DFT results

1. Zn2SnO4(100) (Imma) [spinel (110)] covered by SrAl4O7(001) (C2/c): r2SCAN+rVV10 work of separation 1.84 J/m², shortest distance across 1.74 Å, interface dipole -0.270 eV
2. NaTaxSb1−xO3 (x = 0.25)/PbTiO3 on a (001) NdGaO3 substrate: a dielectric-dependent hybrid+SOC (remark: this method failed a lab check: barrier for electrons) electron barrier from the first layer into the second -0.205 eV
3. CoSi on InAs(001): r2SCAN with HSE06 band edges (remark: this method failed a lab check: a barrier's change between two contacts on one III–V crystal; this method failed a lab check: a barrier's change between two nitrides or other such compounds on Si or Ge) electron barrier -0.321 eV, hole barrier 0.571 eV
4. InTaO4(110) (P2/c) covered by LiCl(100) (Fm-3m): r2SCAN+rVV10 work of separation 0.459 J/m², shortest distance across 1.85 Å, interface dipole 0.211 eV